Calculations on Ga on Al's site next to Zr on Al's site in wurtzite AlN (space group P63mc) (charge 0, spin 1/2, about Cs symmetry, nucleus: Al with 4 N at 1.87 to 1.92 Å, 3.0 Å from the atom with the most spin) with PBEsol on HSE06 geometries (remark: the isotropic part lacks core polarization) yield an isotropic component of the aluminum-27 hyperfine interaction of 28.7 MHz and a ²⁷Al anisotropic hyperfine constant b (A∥ = a + 2b) of 0.28 MHz.